Calculated properties

S at the Ir(111)/Ti(0001) coincidence interface, lowest-energy site, 1 solute atom per 1.02 nm², 16:13 coincidence of surface unit cells, 13.9° in-plane rotation, Ti strained by 2.7% and 2.7% / r2SCAN (remark: an idealized interface, with no sites tried inside the Ti; the interface's composition is only metastable; a lower structure may exist; a lower, rearranged form isn't counted) / shortest S-Ir distance from the solute 2.28 Å / shortest S-Ti distance from the solute 2.28 Å / Voronoi volume of the S solute 12.7 Å³
S solute at the Σ3 (112)[1-10] STGB in fcc Ir, optimal segregation site, A = 0.72 nm² per solute atom / r2SCAN / shortest S-Ir distance from the solute 2.30 Å / Bader charge of the S solute -0.20 e / Voronoi volume of the S solute 15.8 Å³